Computed values

Calculations on RhNi3 in P63/mmc, hexagonal with DFT-r2SCAN yield an a-axis lattice constant of 5.082 Å, a lattice parameter c of 4.118 Å, a crystal density of 10.06 g/cm3, an average nearest-neighbour interatomic distance of 2.502 Å and a shortest interatomic distance d_min of 2.489 Å.

Calculations on an In-for-Fe substitution in L21 Co2FeAl (1 in 8) with DFT-r2SCAN yield an a-axis lattice constant of 5.697 Å, a ⟨dNN⟩ (dopant site, 8-fold coordination) of 2.550 Å and a volumetric strain based on volume per atom of 2.027 %.

Calculations on O substituting for N (site 3 of 3) in Sc3In2AlN6 in P-3m1 (1 in 18) with DFT-r2SCAN yield an a-axis lattice constant of 3.189 Å, a lattice parameter c of 15.48 Å, a ⟨dNN⟩ (dopant site, 6-fold coordination) of 2.286 Å and a volumetric strain based on volume per atom of 0.168 %.

With DFT-r2SCAN, we obtain for B substituting for C in HfTa2AlC2 in P63/mmc (1 in 16) an a-axis lattice constant of 3.154 Å, a lattice parameter c of 19.17 Å, a ⟨dNN⟩ (dopant site, 6-fold coordination) of 2.260 Å and a volumetric strain based on volume per atom of 0.469 %.

With DFT-r2SCAN, we obtain for TaMo3C2N2 in P-6m2, hexagonal an a-axis lattice constant of 2.905 Å and a lattice parameter c of 11.39 Å.

Calculations on a Zr-for-In substitution (3-fold site) in In3Se4 in R-3m, rhombohedral (1 in 12) with rVV10 yield an a-axis lattice constant of 4.095 Å, a lattice parameter c of 38.52 Å, a ⟨dNN⟩ (dopant site, 3-fold coordination) of 2.637 Å and a volumetric strain based on volume per atom of 0.608 %.

With DFT-PBEsol, we obtain for La substituting for Ca (16-fold site) in Ca3Ni7Si2 in C2/m (1 in 9) an a-axis lattice constant of 8.864 Å, a length of lattice vector b of 5.122 Å, a lattice parameter c of 8.164 Å, a ⟨dNN⟩ (dopant site, 16-fold coordination) of 3.051 Å and a volumetric strain based on volume per atom of 0.508 %.

Calculations on SrZnSbF in P4/nmm, tetragonal with DFT-r2SCAN yield an a-axis lattice constant of 4.298 Å and a lattice parameter c of 9.459 Å.

Calculations on a S-for-Br substitution in NbOCl2Br in C2, monoclinic (1 in 6) with r2SCAN+D3(BJ) yield an a-axis lattice constant of 12.70 Å, a length of lattice vector b of 3.890 Å, a lattice parameter c of 10.99 Å, a mean shortest interatomic distance from the doping site of 2.334 Å and a volumetric strain based on volume per atom of -0.285 %.

With DFT-r2SCAN, we obtain for a C-for-N substitution (next to 2 Si and 2 Sn) in Sn3GeSi2N8 in R3m, rhombohedral (1 in 16) an a-axis lattice constant of 6.003 Å, a lattice parameter c of 14.80 Å, a ⟨dNN⟩ (dopant site, 4-fold coordination) of 2.080 Å and a volumetric strain based on volume per atom of 0.912 %.

With DFT-r2SCAN, we obtain for a Cl-for-Te substitution (next to 2 Cd and 2 Zn) in CdZn3Te4 in P-4m2, tetragonal (1 in 16) an a-axis lattice constant of 4.365 Å, a lattice parameter c of 12.60 Å, a ⟨dNN⟩ (dopant site, 4-fold coordination) of 2.720 Å and a volumetric strain based on volume per atom of -0.448 %.

Calculations on a N-for-O substitution (site 4 of 4) in NaFeSO4F in P-1, triclinic (1 in 16) with DFT-r2SCAN yield an a-axis lattice constant of 5.404 Å, a length of lattice vector b of 5.451 Å, a lattice parameter c of 7.188 Å, a mean shortest interatomic distance from the doping site of 1.504 Å and a volumetric strain based on volume per atom of -1.285 %.

As measured, Mo3Al8 (C2/m) has a density of 5.049 g/cm³ (monoclinic, phase stable above 1403 K, X-ray). With DFT-r2SCAN, we obtain for Mo3Al8 in C2/m, monoclinic an a-axis lattice constant of 9.175 Å, a length of lattice vector b of 3.631 Å, a lattice parameter c of 10.03 Å, a crystal density of 5.099 g/cm3, an average nearest-neighbour interatomic distance of 2.619 Å and a conventional-cell β of 100.9 °.

Calculations on CaCu2GaGe in Imm2 with DFT-r2SCAN yield an a-axis lattice constant of 4.038 Å, a length of lattice vector b of 4.118 Å, a lattice parameter c of 10.44 Å, a crystal density of 5.921 g/cm3, an average nearest-neighbour interatomic distance of 2.555 Å and a shortest interatomic distance d_min of 2.380 Å.

Calculations on Rb2TaF2Br4 in C2/m, monoclinic with DFT-r2SCAN yield an a-axis lattice constant of 9.553 Å, a length of lattice vector b of 10.59 Å and a lattice parameter c of 7.019 Å.

Calculations on Ba substituting for K in KAs2 in C2/m (1 in 12) with DFT-r2SCAN yield an a-axis lattice constant of 13.06 Å, a length of lattice vector b of 3.726 Å, a lattice parameter c of 8.912 Å, a ⟨dNN⟩ (dopant site, 10-fold coordination) of 3.550 Å and a volumetric strain based on volume per atom of 0.619 %.